Compound & Symmetry & System & Method & Remark & Specific surface energy [J/m^2] & experiment \\
\hline
AgInBi (001) & Immm & 17.6 Å thick film & DFT-r2SCAN & - & 0.58 & - \\
SrCuMnTe3 & P21/m & (010) surface, 8.3 Å film & DFT-PBEsol & - & 0.42 & - \\
GdNiAl & P-62m & (10-10) surface, 5.9 Å film & HISS & doubtful: it includes the strain energy of another functional's geometry & 1.46 & - \\
K$_{2}$TlPO$_{4}$ (100) & Imm2 & 11.3 Å thick film & DFT-HSE06 & - & 0.30 & - \\
Mg6InGa5 & C2/m & (010) surface, 19.3 Å film & DFT-PBEsol & - & 0.79 & - \\
Ru4Ir & R-3m & (10-11) surface, 4.6 Å film & DFT-r2SCAN & - & 2.99 & - \\
Pd$_{5}$Au$_{4}$Ag$_{2}$ (010) & P$\bar{1}$ & 9.6 Å thick film & DFT-PBEsol & - & 1.59 & - \\
CsK$_{2}$CdF$_{5}$ (010) & Immm & 9.6 Å thick film & DFT-r2SCAN & - & 0.52 & - \\
CoNiSi & Pnma & (001) surface, 3.5 Å film & DFT-PBEsol & - & 2.48 & - \\
GaP (001) & P4$_{2}$/mnm & 7.7 Å thick film & PBEsol+D3 & doubtful: it includes the strain energy of another functional's geometry & 0.98 & GaP (F-43m): surface energy 0.94 J/m² ((110) face, fracture energy, fracture experiments) \\
La$_{3}$Rh$_{4}$Ga$_{2}$ (010) & C2/m & 8.4 Å thick film & DFT-r2SCAN & - & 1.20 & - \\
TbAgTe2 & P-421m & (100) surface, 3.5 Å film & DFT (LDA) & not the ground state; doubtful: it includes the strain energy of another functional's geometry & 0.78 & - \\
LaAu$_{2}$Ag$_{2}$ (101) & I4/mmm & 11.5 Å thick film & DFT-HSE06 & doubtful: it includes the strain energy of another functional's geometry & 0.97 & - \\
La$_{3}$NTeSe (110) & P2$_{1}$/m & 7.6 Å thick film & DFT-HSE06 & doubtful: it includes the strain energy of another functional's geometry & 0.64 & - \\
ZrTaC2 & C2/m & (010) surface, 8.0 Å film & BLYP & doubtful: it includes the strain energy of another functional's geometry & 2.78 & - \\
β-LiAlH$_{4}$ (001) & - & 13.0 Å thick film & rev-vdW-DF2 & doubtful: it includes the strain energy of another functional's geometry & 0.25 & - \\
rhombohedral V$_{2}$O$_{3}$ (11$\bar{2}$0) & - & 7.2 Å thick film & DFT-HSE06 & doubtful: it includes the strain energy of another functional's geometry & 1.57 & - \\
Rh5CoAl4 & P4/mmm & (110) surface, 4.2 Å film & DFT-r2SCAN & - & 2.14 & - \\
NbMo$_{2}$Al$_{8}$ (100) & C2/m & 4.5 Å thick film & DFT-PBEsol & - & 2.17 & - \\
ordered Cd$_{0.25}$Hg$_{0.75}$S$_{0.5}$Te$_{0.5}$ (11$\bar{2}$0) & R3m & 10.9 Å thick film & HISS & doubtful: it includes the strain energy of another functional's geometry & 0.13 & - \\
La$_{3}$RhAl$_{3}$Ge$_{2}$ (10$\bar{1}$0) & P$\bar{6}$2m & 6.2 Å thick film & PET-OMat-S (machine-learned potential) & - & 0.88 & - \\
Ag4TeSe5 & I4/m & (110) surface, 12.3 Å film & PET-OMat-S (machine-learned potential) & - & 0.29 & - \\
Fe2TlSe2 & I4/mmm & (100) surface, 3.6 Å film & PET-OMat-S (machine-learned potential) & - & 0.46 & - \\
Sc$_{4}$AgZn (110) & P4/mmm & 4.6 Å thick film & PET-OMat-S (machine-learned potential) & - & 0.95 & - \\
TiAuAl & P63/mmc & (11-20) surface, 6.6 Å film & DFT-PBEsol & - & 1.74 & - \\
Ba2Au2Sn & Immm & (100) surface, 4.8 Å film & HSEsol & doubtful: it includes the strain energy of another functional's geometry & 0.57 & - \\
La$_{2}$Pd$_{6}$B (0001) & R$\bar{3}$m & 15.4 Å thick film & SevenNet-0 (machine-learned potential) & doubtful & 0.72 & - \\
MoIr$_{2}$Co (100) & I4/mmm & 5.7 Å thick film & vdW-DF-cx & doubtful: it includes the strain energy of another functional's geometry & 3.86 & - \\
NbRuRhAl & P4mm & (110) surface, 4.2 Å film & DFT-HSE06 & doubtful: it includes the strain energy of another functional's geometry & 2.20 & - \\
Lu2Au2In & P4/mbm & (100) surface, 7.7 Å film & DFT-r2SCAN & - & 1.39 & - \\
ordered Mg$_{0.4}$Hg$_{0.2}$Zn$_{0.4}$Te (100) & Imm2 & 8.9 Å thick film & DFT-HSE06 & - & 0.26 & - \\
Sr$_{3}$In$_{2}$As$_{4}$ (010) & C2/m & 8.7 Å thick film & SevenNet-l3i5 (machine-learned potential) & - & 0.61 & - \\